## C54 TiGe2 (Fddd), (111) surface
LDA results
work function: 4.59 eV

## cubic Sr$_2$Pd$_6$Si (Fm$\bar{3}$m), (311) slab
r2SCAN results
surface energy: 1.27 J/m²

## rhombohedral HgMo$_2$Te$_4$ (R$\bar{3}$m), start: r²SCAN
GW (G0W0@r2SCAN) results
calculated band gap: 0.98 eV

## tetragonal Fe$_5$Zn (P4/mmm)
r2SCAN results
bulk modulus: 158 GPa

## tetragonal Hf$_{15}$Te$_{16}$ (I4mm)
r2SCAN+rVV10 results
shear modulus: 37 GPa
Young's modulus: 88 GPa

## CsTiTa2W8Si22N44 (Pm)
r2SCAN results
net magnetic moment: 0.00 μB per atom

## hexagonal TiFeSb (P6$_3$mc)
r2SCAN results
shear modulus: 55 GPa
Young's modulus: 141 GPa

## orthorhombic Be$_2$SnSiAs$_4$ (P222$_1$)
r2SCAN+rVV10 results
volume: 20.4 Å³ per atom

## tetragonal GdAg$_8$CuHg$_{14}$B$_8$Se$_{32}$ (P$\bar{4}$)
r2SCAN+rVV10 results
volume: 23.5 Å³ per atom

## trigonal ZnGa$_3$Ge$_2$As$_3$Te (P$\bar{3}$m1)
r2SCAN+rVV10 results
formation energy: -0.28 eV per atom

## tetragonal Cu$_{15}$In$_8$GaAl$_8$S$_{32}$ (P$\bar{4}$)
r2SCANh results
calculated band gap with spin-orbit coupling: 1.30 eV
density: 4.11 g/cm³
energy above competing phases: 39 meV/atom

## tetragonal V$_3$W$_2$Pb$_2$ (I4/mmm)
r2SCAN results
volume: 18.9 Å³ per atom

## hexagonal Mg$_4$Zn$_2$As$_2$Te$_3$ (P6$_3$/mmc), (11$\bar{2}$0) slab
r2SCAN+rVV10 results
surface energy: 0.67 J/m²

## Li2ZnMo2O8 (R3)
r2SCAN+U results
volume: 15.1 Å³ per atom

## hexagonal Nb$_8$Co$_2$Al$_9$ (P$\bar{6}$m2)
r2SCAN results
mean energy of a set of vacancies: 2.51 eV

## Ca3TeSeS (P3m1)
the study of doping limits (r2SCAN+rVV10, against HSE06's band edges) results
n-type doping limit below the conduction-band bottom: -1.21 eV
p-type doping limit above the valence-band top: -0.63 eV
higher doping limit: -0.63 eV

## hexagonal Ga$_2$ZrSe$_4$ (P$\bar{6}$m2)
HSE06 results
volume: 26.8 Å³ per atom

## triclinic W$_3$O$_8$(SO$_4$) (P1)
HSE06+D3 results
calculated least direct gap: 2.70 eV
calculated band gap with spin-orbit coupling: 2.63 eV
density: 6.31 g/cm³
energy above competing phases: 33 meV/atom

## triclinic PdIn$_7$V$_7$O$_{28}$(SO$_4$) (P1)
r2SCANh results
volume: 13.3 Å³ per atom

## Zn8TlAl7As8S8 (R3m), (11-20) surface
r2SCAN results
surface energy: 0.60 J/m²

## orthorhombic MnFe$_2$Sn$_3$ (Cmmm)
r2SCAN results
density: 7.74 g/cm³
energy above competing phases: 40 meV/atom
cohesive energy: 3.70 eV/atom
states at Fermi level: 0.62 per eV per atom

## cubic MnRh$_2$Ir$_2$Ga$_3$ (F$\bar{4}$3m), (110) slab, slab: large
learned potential, on a structure that it relaxed and DFT didn't results
adsorption energy of O by a learned potential, on a structure that it relaxed and DFT didn't: 0.40 eV

## AgNiVO4 (Pnma)
r2SCAN+rVV10 results
shear modulus: 44 GPa
Young's modulus: 120 GPa

## orthorhombic TaNiP (Pnma)
PBEsol results
density: 11.89 g/cm³
states at Fermi level: 0.17 per eV per atom